{"compound": "SiO2 layer on Si(110)", "system": "Si dangling bond (backed by three Si, a centre of the Pb family) near the interface, 0.9 Å into the Si from interface 1, total charge 0, reaction: Si• + H2 → Si-H + H", "method": "r2SCAN", "remark": "one path at one site in one model; the released atom ends up bonded, not free; the same calculation in HSE06 missed its lab check", "ΔE_IS vs. DB⁰ + H2(g) [eV]": 0.24, "relative energy of the transition state (zero: separated neutral dangling bond and H2 gas molecule) [eV]": 1.22, "energy of the reaction-path end point relative to the neutral dangling bond and H2 at infinite separation [eV]": 0.34, "reaction energy from isolated reactants to isolated products [eV]": 1.22}